DFT results

## B2 ScRu (space group Pm3̄m)
WC results
D(E) averaged from about 0.2 eV below to about 0.2 eV above EF: 0.890 states/eV per atom
average vF: 5.350 10⁵ m/s

## cubic manganese mononitride (space group Fm3̄m)
GGA-PBEsol results
remark: not the ground state
ρ: 6.934 g/cm³
average nearest-neighbor distance: 2.021 Å
lattice constant a: 4.042 Å
mean distance between the manganese site and the 6 closest atoms: 2.021 Å

## anti-Ruddlesden-Popper Ca₄P₂O
r²SCAN results
compression modulus: 67 GPa

## wurtzite AlSb (space group P63mc)
PET-OMAD-S+D3(BJ) (machine-learned potential) results
compression modulus: 55 GPa
measured: AlSb (zincblende, F-43m): bulk modulus = 58.2 GPa

## dibismuth tritelluride, free-standing 2D crystal
HSE results
IP: 5.75 eV

## monoclinic Cd₂V₄O₉F₂ (space group Cm)
r²SCAN results
magnetization M: 0.24 Bohr magnetons per atom

## monoclinic AlNbO4 (space group C2/m), +4.5% biaxial strain in the (100) plane
LDA results
remark: doubtful
conduction-band effective mass: 1.29 m_0

## trigonal Mg₄SeTe₃ (space group P3m1)
HSE06@PBE results
calculated Eg: 2.70 eV

## hexagonal GaBN₂ (space group P6̄m2)
r2SCAN+rVV10 results
remark: doubtful
directionally averaged hole effective mass (harmonic mean): 0.508 m_0

## rhombohedral NiZnNBr (space group R3m)
PBE+D3(BJ) results
remark: not the ground state
calculated Eg: 0.00 eV

## hexagonal PdNi₂ (space group P6₃/mmc), external pressure of 5 GPa
PET-OMat-S (machine-learned potential) results
V/N: 12.3 Å3/atom

## trigonal Cs₂CuFeF₆ (space group P3̄m1)
PBE+U results
V/N: 19.4 Å3/atom

## monoclinic Pb₄SSe₂Te (space group Pm)
HSE06@PBE results
calculated lowest direct bandgap: 0.371 eV

## orthorhombic PtNi₅ (space group Pmmm), uniaxial strain ∥ [001]: -3%, transverse dimensions constant
GGA-PBE results
magnetization M: 0.60 Bohr magnetons per atom

## tetragonal ThBi₂ (space group P4/nmm)
BLYP results
remark: doubtful: it includes the strain energy of another functional's geometry
ΔEf: -0.48 eV atom⁻¹

## monoclinic La₂YLuO₆ (space group Pm), under biaxial strain of +0.8% in the (100) plane
HSE results
calculated lowest direct bandgap: 5.563 eV